beta-copper aluminum oxide was studied in a fit to the RPA's screening (on r2SCAN's bands), where its inverse range of the screening equals 1.38 Å⁻¹.